Computed values

DD-r²SCAN run on InGaZnO4 (P2/m), N_O-V_O associate, in the cation-ordered cell, at one O site with 2 Ga and 2 Zn nearest neighbours (average bond 2.03 Å) and another O site with 3 In and 1 Zn nearest neighbours (average bond 2.12 Å), spin moment 0 μB for charge +3 and 1 μB for charge +2 (remark: one charge is never the lowest (negative U); the pair isn't bound at some charges) finished: configuration-coordinate difference ΔQ between the q = +3 and q = +2 equilibrium geometries = 10.05 amu^½ Å, largest single-atom relaxation between charge states +3 and +2 = 1.73 angstrom
harmonic transition-state theory on r²SCAN+rVV10//rev-vdW-DF2 run on surface decomposition of CH2NCH* to CHNCH* + H* on the Si termination of CoSi2(111) (remark: the same calculation in rev-vdW-DF2 missed its lab check on barriers) finished: log10(kf/s⁻¹) at 200 °C = 9.2, log10(kf/s⁻¹) at 300 °C = 9.9, log10(kf/s⁻¹) at 400 °C = 10.4, common logarithm of the rate constant of the back reaction in s⁻¹ per site, at 300 °C and unit coverages = 9.4
r²SCAN+rVV10 run on 5-atom nickel nucleus on the clean AlN(10-10) surface, adsorption only, no surface reaction (remark: this method missed its lab check; the program warned about an electronic state) finished: energy of the heaped or upright form less the flat-lying form = 0.63 eV
LC-ωPBE-D3(BJ)/SMD//B3LYP-D4 run on Si(OH)3–OSi(OH)3 + H2O (aqueous Si–O cleavage, SiO2 cluster model), microsolvated by 4 additional waters, in pure water, associative channel (remark: this method missed its lab check; the change with temperature is unreliable) finished: log10 of the reaction rate per bond in 1/s from the Eyring equation for pure water at 80 °C = -0.7, log10 of the reaction rate per bond in 1/s from the Eyring equation for pure water at 160 °C = -0.4
DFT (r2SCAN) run on TiAl3 (I4/mmm), H trapped at a vacancy of Al, the lowest of the inequivalent Al sites, H next to 2 Ti and 2 Al finished: Bader charge on H = -0.68 e, QTAIM atomic basin volume of H = 7.6 Å³
hybrid DFT (HSE06) run on α-quartz SiO2 (P3_221), Cu_Si center, charge -1, spin 1, about C2 symmetry, nucleus: Cu with 4 O at 1.81 to 1.82 Å, part of the defect and with the most spin (remark: transition-metal guests' couplings missed their lab check; much of the isotropic part may be the PAW potential's error; the orbital term is left out, and may be large) finished: A_iso(⁶³Cu) = -250 MHz
ωB97M-V/SMD//B3LYP-D4 run on cleavage of the Si–N bond of the silicon nitride cluster model Si(NH2)F2-N(SiH3)2 by HF in aqueous solution, associative pathway, 3 additional explicit waters, etchant concentration 1 mol/L (remark: this method missed its lab check; ωB97M-V's Si-N barriers are far below those from measured etch rates) finished: free energy of activation ΔG_act (25 °C, max. rise from reactants or any prior minimum) = 38.0 kJ mol⁻¹, lg(k/s⁻¹) per bond from Eyring theory at 25 °C and c(etchant) = 1 mol/L = 6.1, log_10 of the per-bond second-order Eyring rate constant (M⁻¹ s⁻¹) at 25 °C in the dilute limit = 6.1
ωB97M-V//PBE0-D3(BJ) run on the gas-phase reaction Zn(iPrCp)2 → Zn(iPrCp) + iPrCp (remark: not checked against measurements) finished: bond dissociation enthalpy at 298 K = 249.9 kJ mol⁻¹, reaction Gibbs energy, ΔrG, at T = 298 K and p = 1 bar = 185 kJ mol⁻¹, reaction Gibbs energy, ΔrG, at T = 500 K and p = 1 bar = 137 kJ mol⁻¹, reaction Gibbs energy, ΔrG, at T = 700 K and p = 1 bar = 90 kJ mol⁻¹
DFT-PBEsol run on fcc Cu, In_Cu-V_Cu associate, ground-state configuration along the migration path (remark: this method missed its lab check) finished: lowest eigenvalue of the elastic dipole tensor (positive for lattice expansion) = 2.9 eV, intermediate principal elastic dipole component (sign convention: positive = expansive) = 5.7 eV, elastic dipole tensor, max. principal value (> 0 for expansion) = 6.6 eV
PBEsol on HSE06 geometries run on Al2SiO5 on (0001) GaN, model's 3 Si atoms bonded to three O and one N in the amorphous Al2SiO5 in a stack (remark: atoms' shifts narrowly missed their lab check; one small model of the interface; the frozen core made Si's shifts 12% too large in test molecules) finished: average initial-state Si 2p core-level shift relative to the mean binding energy inside the amorphous Al2SiO5 = 0.10 eV, lowest value of the initial-state Si 2p core-level shift (CLS) with the mean line inside the a-Al2SiO5 layer taken as zero = -0.27 eV, maximum initial-state Si 2p XPS chemical shift, measured from the mean peak position inside the amorphous Al2SiO5 = 0.66 eV
binary-encounter-Bethe (BEB) theory on Hartree-Fock orbitals with an ωB97M-V threshold run on gaseous FeI(CO), name: carbonyliodoiron (remark: not checked against measurements; Hartree-Fock's electronic state may differ from DFT's) finished: total cross section for ionization by electron impact at 70 eV = 10.6 Å², total cross section for ionization by electron impact at 100 eV = 10.2 Å², total cross section for ionization by electron impact at 200 eV = 8.16 Å², total cross section for ionization by electron impact at 500 eV = 4.94 Å², total cross section for ionization by electron impact at 1000 eV = 3.06 Å²
HSE06 on r²SCAN+rVV10 geometries run on HfO2 (polar orthorhombic, No. 29) doped with La and Nb on 12.5% and 12.5% of the cation sites respectively, zero stress, single Hf24La4Nb4O64 SQS, lowest-energy unconstrained switching path found, 32 f.u. reversed finished: calculated electronic band gap (at the transition state) = 4.62 eV
PBEsol on HSE06 geometries run on zinc-blende Si0.5Ge0.5 (F-43m), Cu_Si center, an ordered alloy, charge 0, spin 1/2, about Cs symmetry, nucleus: Cu with 4 Ge at 2.33 to 2.39 Å, part of the defect, 2.39 Å from the atom with the most spin (remark: transition-metal guests' couplings missed their lab check; not the lowest state that a search found; not HSE06's ground state; probably depends on the cell's size; a mean over unlike nuclei or directions; sensitive to the k-mesh; rough, as it's sensitive to the k-mesh; the orbital term is left out, and may be large) finished: ⁶³Cu anisotropic hyperfine constant b (A∥ = a + 2b) = 38.8 MHz
hybrid DFT (HSE06) run on O-site N dopant in amorphous InGaZnO (In/Ga/Zn = 1/1/4), EF at the conduction band edge, referenced to half the total energies of N2 and O2 (remark: a learned potential made the glass; not checked against measurements, and a related check on crystals missed; a single hole may be bound too weakly) finished: formation energy standard deviation among defect sites, charge 0 = 0.18 eV
r²SCAN + T-matrix and Boltzmann transport run on MgO (Fm-3m), Fe_Mg center, defect conc. 1E20/cm3, q = +1, 5 unpaired e⁻, excl. free-carrier scattering (remark: this method missed its lab check on dopants that give free carriers; the defect's scattering is probably a little low; leaves out scattering by the defect's spin or reorientation) finished: phonon thermal conductivity degradation (T = 300 K) = 15 %, increase in inverse thermal conductivity at room temperature = 3.3 m K/kW
transition-state theory on r²SCAN+rVV10 run on amorphous Al2O3 with 7.2×10¹⁴ OH/cm², reaction O-H* + MoCl5 → O-MoCl4* + HCl at a full inhibitor layer of (dimethylamino)trimethylsilane (bound by SiMe3(NMe2) + H* → SiC3H9* + C2H7N; 2.7 per nm²), less one molecule per cell,, at a gas pressure of 10 Pa, in a 1.11 nm² simulation cell (remark: not checked against measurements; one patch of a glass that a learned potential made; the slab has a lower form; with estimated vibrations) finished: log10 of the site-normalised net rate (s⁻¹) at 250 °C, parallel reactions not considered = 4.1, log10 of the site-normalised net rate (s⁻¹) at 400 °C, parallel reactions not considered = 4.1, log10 of the site-normalised net rate (s⁻¹) at 550 °C, parallel reactions not considered = 4.0